{"compound": "monoclinic zirconia", "system": "Va_O-Mg_Zr complex, charge -1, spin 1/2, on the O site with 3 Zr at a mean 2.09 Å, about C1 symmetry, nucleus: Zr with 6 O at 2.05 to 2.26 Å, 3.43 Å from the atom with the most spin", "method": "DD-PBE0 on HSE06 geometries", "Voronoi spin population of the atom [electrons]": 0.257}
{"compound": "freestanding HfO₂ membrane with (100) faces and 6 cation layers, derived from the polar oIII polymorph (Pca2_1)", "system": "polar axis c, 1×2 cell, bare, doped with 2 Sc for Hf and 1 O vacancy per 51 Å² cell, dopants in the outermost cation layer", "method": "one-shot HSE06 on r²SCAN+rVV10 orbitals and geometries", "remark": "not checked against measurements", "scandium dissolution energy (bixbyite Sc₂O₃ in, monoclinic HfO₂ out) [eV per Sc]": 0.005}
{"compound": "unmodified gold (111)", "system": "ordered monolayer of the sulfonic acid C12H26O3S (R-SO3H → RSO3* + ½ H2, R = dodecyl), 3.92 molecules per nm², 2 per cell", "method": "optB88-vdW on rev-vdW-DF2 geometries", "remark": "this kind of calculation missed its lab check; such changes were mostly too negative; noisy by about 0.05 eV; without the herringbone reconstruction", "change in work function after coating (Δφ) [eV]": -0.13}
{"compound": "Nb substituting for one Rh atom in the first layer of the Rh(100) surface", "method": "RPBE on rescaled rev-vdW-DF2 geometries", "remark": "the same calculation in rev-vdW-DF2 missed its lab check on pure metals", "formation energy of substitutional Nb on the Rh site (referenced to the elemental solids) [eV]": -1.28, "seg. energy (ref. like site at depth 3.7 Å, negative favors this site) [eV]": 0.38}
{"compound": "OH-terminated α-cristobalite SiO₂(101) with 4.9 single Si-OH groups per nm²", "system": "band of the antisymmetric C-H stretch of CH2 bonded to C and O (the lower in wavenumber of 2 such; one mode per cell) at the reacting site after the step O-HfCl3* + glycol → O-HfCl2(OCH2CH2OH)* + HCl (earlier: HfCl4 binds at O-H and loses Cl as HCl), 1.6 nm² cell", "method": "DFT-PBEsol", "remark": "such values missed their lab check in r2SCAN+rVV10; another conformer than in r2SCAN+rVV10; the product may have lower forms", "harmonic normal-mode frequency [cm-1]": 2991}
{"compound": "hexagonal molybdenum ditelluride", "system": "Sn_Mo defect", "method": "hybrid DFT (HSE06)", "highest stable charge state [e]": 1}
{"compound": "ruthenium", "space_group": "P6₃/mmc", "system": "substitutional-interstitial W-N pair (W on the Ru site), 96-site supercell, 2.02 Å apart, sharing 4 host neighbours, N beside 5 Ru", "method": "RPBE on rescaled r²SCAN geometries", "remark": "not checked against measurements", "binding energy (positive for attraction) [eV]": 0.309}
{"compound": "β-gallium oxide", "space_group": "C2/m", "system": "Hᵢ-In_Ga complex, charge +1, on the Ga site with 6 O at 1.94 to 2.07 Å, atom: O with 1 H at 1.00 Å, 2 Ga at 1.93 to 2.12 Å and 1 In at 2.26 Å, 1.0 Å from the defect", "method": "DFT (r2SCAN)", "ground-state q_Bader(O) [e]": -1.33, "defect-induced change in the Bader charge on oxygen [e]": -0.03}
{"compound": "gas-phase ligand-exchange TS for RhCl₃ + SiH(CH₃)₃ → RhHCl₂ + SiCl(CH₃)₃", "system": "singlet path", "method": "ωB97X-D3(BJ)", "absolute frequency of the imaginary mode [cm-1]": 100, "internuclear distance R(Rh–Si) of the additional bond between the two reactant fragments [Å]": 2.35, "MBO(Rh–Si) for the additional bond between reactants 1 and 2": 0.69, "internuclear distance R(Rh–C) of the additional bond between the two reactant fragments [Å]": 2.46, "MBO(Rh–C) for the additional bond between reactants 1 and 2": 0.24, "internuclear distance R(Rh–H) of the additional bond between the two reactant fragments [Å]": 2.09}
{"compound": "non-polar orthorhombic (Pbcn) HfO2 with C on 1.56% of the anion sites and compensating vacancies on 1.56% of the O sites", "system": "stress-free, Hf32CO62 cell", "method": "HSE06 on r²SCAN+rVV10 geometries", "remark": "not checked against measurements", "offset of the highest occupied level from that of the polar Pca2_1 phase, aligned at the anions [eV]": 0.16, "conduction band minimum relative to that of the polar Pca21 phase (aligned at the anions) [eV]": -0.57}
{"compound": "Rh(CH₂CHCH₂)(CO)₂ + HBr → RhBr(CO)₂ + CH₃CHCH₂ (gas-phase protonolysis)", "method": "PBE0-D3(BJ)//ωB97X-D3(BJ)", "remark": "the same calculation in ωB97M-V missed its lab check on transition metals' reaction enthalpies", "ΔH_rxn at 298 K [kJ mol⁻¹]": 10.4}
{"compound": "zirconium disilicide", "space_group": "Cmcm", "system": "Ptᵢ defect", "method": "RPBE on r²SCAN geometries", "remark": "not checked against measurements", "dissolution energy of Pt, referenced to bulk Pt [eV]": -0.48}
{"compound": "heavily doped InSb (F-43m) with 6.25% substitution of Sb by Se ([Se] = 9.0×10²⁰ cm⁻³)", "system": "periodic array of neutral dopants, at the undoped r2SCAN+rVV10 lattice, no spin-orbit coupling", "method": "TASK on r²SCAN geometries", "remark": "not checked against measurements; the sampled k-points may miss some valleys", "EF − EC (undoped host with the same number of electrons in jellium) [eV]": 1.116}
{"compound": "α-AlF3(01-12) at its sixfold site", "system": "reaction AlI2* + F* + SiI4(g) → AlI3* + SiFI3(g) at a top Al atom (originally bonded to 6 F), 1.92 nm² cell", "method": "RPBE//r²SCAN+rVV10", "remark": "not checked against measurements; a state may be metastable", "reaction energy for uptake of the ligand [eV]": 1.06}
{"compound": "fluorinated monoclinic HfO₂(001), 7.6 nm⁻² bridging F, then 0.9 nm⁻² O swapped for 2 F each", "system": "recoil ejection of HfF from the surface, kick along the outward normal to the group HfF as a whole with ligands that it shared with its neighbours, which has 5 Hf-O, 1 Hf-F and 1 F-Hf bonds to the surface and whose Hf lies 2.23 Å below the highest atom, 1.06 nm² cell at 0 K, one trajectory after a recoil of 27.05 eV, the departing fragment being the kicked atoms with any ligands that hung on them, less any that have broken away", "method": "r²SCAN molecular dynamics", "restoring force on the departing fragment at 87.99 fs [eV/Å]": 4.26, "restoring force on the departing fragment at 104.06 fs [eV/Å]": 4.88, "restoring force on the departing fragment at 124.35 fs [eV/Å]": 1.72, "restoring force on the departing fragment at 146.35 fs [eV/Å]": -0.53, "restoring force on the departing fragment at 167.07 fs [eV/Å]": 3.15, "restoring force on the departing fragment at 191.78 fs [eV/Å]": 0.16}
{"compound": "InGaZnO₄ (R3m) with [B_In] = 7.7×10²⁰ cm⁻³ (6.25% of all In sites)", "system": "crystal with Ga and Zn in separate layers, periodic array of neutral dopants, at the undoped r2SCAN lattice, site symmetry 3m, no spin-orbit coupling", "method": "TASK on r²SCAN geometries", "remark": "not checked against measurements; another form is close in energy, and other methods may prefer it", "number of itinerant carriers in the host bands per dopant": 0.00}